DFT results

amorphous Ga-Zn oxide (Ga:Zn = 1:1), O atom (of a hydroxyl; neighbours Ga at 1.98 Å (which has 5 O), Zn at 2.08 Å (5 O), Zn at 2.25 Å (5 O); H at 0.983 Å; 0.98 Å from the defect) at interstitial H (charge +1; as a hydroxyl; nearest metals Zn at 2.5 Å, Ga at 2.5 Å, Zn at 2.5 Å, Zn at 2.6 Å and Ga at 2.8 Å)
functional: r²SCAN with half a core hole
remark: such values missed their lab check; a learned potential made the glass; includes a lasting rearrangement of the glass
shift of the onset of the O K-edge absorption (relative to the same atom without the defect): 1.57 eV
shift of the centroid of the O K-edge absorption (relative to the same atom without the defect): 1.12 eV